First-principles data

alpha-cristobalite SiO$_{2}$ (101) surface carrying 4.9 × 10¹⁴ single silanols/cm², loss peak (mostly the bend of OH bonded to Hf and Si) in the infrared difference spectrum (after less before, reacting groups only, field normal to the surface, 20 cm-1 line width) of the step O-HfBr3* + H → O-HfBr2* + HBr (earlier: HfBr4 binds at O-H and loses Br as HBr), A$_{cell}$ = 1.6 nm²; r2SCAN+rVV10 (remark: such values missed their lab check in r2SCAN+rVV10; the product may have lower forms); ω$_{harm}$: 1150 cm^-1